First-principles data

Formula, Case, Theory, Remark, Result
gas-phase protolysis Co(Me-amd)2 + HCOOH → Co(Me-amd)(HCOO) + HMe-amd, "HMe-amd: N,N'-dimethylacetamidine, Me-amd: N,N'-dimethylacetamidinate", ωB97X-D3(BJ), -, R_Co–N (reacting bond in reactant 1) 2.03 Å; Mayer bond order of the reacting Co-N bond in the first reactant 1.08; Hirshfeld charge of Co in the first reactant 0.37 e; length of the reacting H–O bond in the second reactant 0.97 Å; Mayer bond order of the second reactant's reacting hydrogen–oxygen bond 0.95
gas-phase protolysis Co(acac)2 + (CH3)2NNH2 → Co(CH3N(CH3)NH)(acac) + Hacac, "Hacac: acetylacetone (enol), acac: acetylacetonate", ωB97X-D3(BJ), a ground state's spin is unsure, new Co–N bond length in the first product 1.84 Å; MBO(Co–N) for the new bond in the first product 1.11; Hirshfeld stockholder charge on the first product's cobalt atom 0.36 e